DFT results

When neutral Li at an interstitial site in tetragonal Sc$_{3}$Ga$_{3}$Al$_{2}$N$_{8}$ (scandium gallium aluminum nitride) [P$\bar{4}$, no. 81] (calculated in a cell of 32 atoms) is calculated with DFT-r2SCAN, the largest shift of a host atom is 0.160 Å.

We ran DFT-r2SCAN on a neutral Sc interstitial in ScHf2Ga9 [P4/mmm] (48-atom cell) and found that its largest shift of a host atom is 0.547 Å.

When a neutral native Se interstitial in tetragonal MgZn$_{4}$Se$_{5}$ (magnesium zinc selenide) [I$\bar{4}$, no. 82] (calculated in a cell of 30 atoms) is calculated with DFT-HSE06, the largest shift of a host atom is 1.055 Å.

We ran DFT-r2SCAN on neutral O at an interstitial site in cubic HfPtCuIn intermetallic [F$\bar{4}$3m, no. 216] (calculated in a cell of 32 atoms) and found that its largest shift of a host atom is 0.516 Å.

We ran DFT-r2SCAN on a neutral missing O atom in cubic Ra$_{2}$CaSeO$_{6}$ [Fm$\bar{3}$m, no. 225] (calculated in a cell of 40 atoms) and found that its largest shift of a host atom is 0.198 Å.

When neutral antisite Sb on the Ti sublattice in trigonal Zr$_{3}$Ti$_{3}$NiSb$_{2}$ (zirconium titanium nickel antimonide) [P31m, no. 157] (calculated in a cell of 27 atoms) is calculated with DFT-r2SCAN, the largest shift of a host atom is 0.254 Å.

We ran DFT-r2SCAN on a neutral Ti vacancy (site 1 of 3) in MgTi5Ni6 [C2/m] (24-atom cell) and found that its largest shift of a host atom is 1.156 Å.

When a neutral native Al interstitial in tetragonal Ca$_{2}$IrPt$_{3}$Al$_{4}$ intermetallic [P$\bar{4}$m2, no. 115] (calculated in a cell of 30 atoms) is calculated with DFT-r2SCAN, the largest shift of a host atom is 0.545 Å.

We ran DFT-r2SCAN on a neutral H interstitial in Mg3Y3CuGe2 [P-62m] (27-atom cell) and found that its largest shift of a host atom is 0.111 Å.

We ran DFT-r2SCAN on neutral F at an interstitial site in trigonal ScPbIO$_{6}$ [P312, no. 149] (calculated in a cell of 27 atoms) and found that its largest shift of a host atom is 0.563 Å.

We ran DFT-r2SCAN on neutral antisite Ag on the Pd sublattice (site 4 of 4) in tetragonal PtPd$_{9}$Ag$_{2}$ intermetallic [P4/mmm, no. 123] (calculated in a cell of 24 atoms) and found that its largest shift of a host atom is 0.038 Å.

When neutral H at an interstitial site in triclinic MgCd$_{5}$S$_{2}$Te$_{4}$ [P1, no. 1] (calculated in a cell of 24 atoms) is calculated with DFT-r2SCAN, the largest shift of a host atom is 0.540 Å.

When a neutral native Sb interstitial in monoclinic In$_{2}$PSb [Pm, no. 6] (calculated in a cell of 24 atoms) is calculated with DFT-r2SCAN, the largest shift of a host atom is 2.182 Å.

We ran DFT-r2SCAN on neutral C at an interstitial site in orthorhombic TaNbW$_{6}$ intermetallic [Cmmm, no. 65] (calculated in a cell of 32 atoms) and found that its largest shift of a host atom is 0.326 Å.

We ran DFT-r2SCAN on a neutral Xe interstitial in BaOs4Sb12 [Im-3] (34-atom cell) (remark: doubtful: the cell, or its vacuum, may be too small for this result) and found that its largest shift of a host atom is 1.326 Å.

When a neutral native Sb interstitial in monoclinic Zr$_{10}$AlSnSb$_{4}$ (zirconium aluminum tin antimonide) [C2, no. 5] (calculated in a cell of 32 atoms) is calculated with DFT-r2SCAN, the largest shift of a host atom is 1.232 Å.